DFT results

cubic Laves phase lanthanum dialuminide was studied in r2SCAN+rVV10, where its modulus of rigidity equals 49 GPa and its E equals 120 GPa.
protactinium diphosphide (P4/nmm) was studied in r2SCAN+rVV10, where its modulus of rigidity equals 69 GPa and its E equals 176 GPa.
Within r²SCAN, Mg5Pd6Ag4Si16 (F-43m) is found to have a modulus of rigidity of 47 GPa and an E of 124 GPa.
Within r²SCAN, Ti3Co5 (Cmmm) is found to have a modulus of rigidity of 81 GPa and an E of 210 GPa.